Computed values

| Formula | Space group | Functional | Drude plasma frequency [eV] | Fermi-surface rms average of v_F [×10⁵ m/s] | λ × ρ_0 [×10⁻¹⁶ Ω m²] | Lowest plasma frequency ω_p [eV] | Maximum plasma frequency [eV] | ρλ product along the best axis [×10⁻¹⁶ Ω m²] |
|---|---|---|---|---|---|---|---|---|
| epsilon-Hf3N2 | - | r²SCAN | 3.56 | 5.22 | 20.8 | 3.22 | 4.15 | 16.9 |
| intermetallic NiPt | P2/m, monoclinic | r²SCAN | 5.19 | 4.61 | 10.2 | 4.31 | 6.44 | 6.54 |
| V8CN2 | C2/m, monoclinic | r²SCAN | 3.04 | 2.57 | 14.5 | 2.75 | 3.21 | 12.9 |
| intermetallic Sc5MgPd4 | P4/mmm, tetragonal | r²SCAN | 5.27 | 5.52 | 10.2 | 4.52 | 5.61 | 9.48 |